Computed values

Ti2N2Se (P-3m1), at the lattice parameters of Zr2N2Se / DFT (PBEsol) / electronic density of states near the Fermi level (within about 0.2 eV): 0.263 states/eV per atom
Hf2Zr3Zn (P4/mmm) / MS-B86bl / E_form: -0.1 eV/atom
CaNiAgSi2 (I-4m2), at the lattice parameters of CaNiCuSi2 / DFT (PBEsol) / calculated electronic band gap: 0.0 eV
cubic cesium cadmium chloride, (001) biaxial strain, ε_∥ = +4.5%, ε_⊥ = 0 / SevenNet-0+D3(BJ) (machine-learned potential) (remark: without LO-TO splitting) / maximum zone-center phonon frequency (no LO-TO splitting): 199 cm⁻¹
MgCdZn3S5 (R3m), ε_[1-100] = -2%, uniaxial / DFT (PBEsol) / unit-cell edge length c: 48.23 Å / mass per unit volume: 3.945 g/cm3 / nearest-neighbor distance averaged over all atoms: 2.344 Å / d_min(S–first shell): 2.306 Å / longest center-to-vertex distance in the S coordination polyhedron: 2.505 Å / ⟨ε_⊥⟩: 0.640 %
carbon ditelluride (Pa-3), at 1.5 GPa / HSE06+D3(BJ) / calculated minimum direct band gap: 1.330 eV
MgZnO2 (R3m), -2% isotropic strain within the (0001) plane / DFT-LDA (remark: doubtful) / hole effective mass (harmonic mean over directions): 0.777 m₀
LuRhH6 (R-3m) / revTPSS (remark: doubtful: the result may have an error that comes from the set-up or the analysis) / calculated electronic band gap: 0.8 eV
Y6AlGaSe4 (C2/m), +1.5% isotropic strain within the (001) plane / r2SCAN meta-GGA / electronic density of states near the Fermi level (within about 0.4 eV): 0.244 states/eV per atom / energy relative to the unstrained structure: 3.974 meV atom⁻¹ / average in-plane stress (tensile positive): 1.657 GPa
Mg3Hf2TiIr3Ga3 (Imm2), +2.4% isotropic strain within the (001) plane / DFT (PBEsol) (remark: doubtful) / static dielectric constant: 37
full-Heusler HfCo2Ga / HSE12 (remark: doubtful) / average volume per atom: 15 Å3/atom
Cs5CuO2Te (P4/mmm), at 1 GPa / DFT-LDA / calculated electronic band gap: 0.5 eV
CaIn2SnO6 (R3), at 3 GPa / HSE06 hybrid DFT / calculated electronic band gap: 3.5 eV
Cs3PO2S2 (Imm2) / DFT (PBEsol) / average volume per atom: 29 Å3/atom
Cs6Br5Cl (P-62m) / HSE06 hybrid DFT / calculated electronic band gap: 5.5 eV
CdI2-type hafnium disulfide, strained +4.5% in shear between [1-100] and [11-20] / r²SCAN+rVV10 / calculated electronic band gap: 1.2 eV; vs experiment: unstrained HfS2 (P-3m1): band gap = 2.0 eV (indirect)